Simulation summary

Formula, Space group, Theory, E_f [eV per atom]
ZrHf2Si2, P4/mbm, r²SCAN, -0.85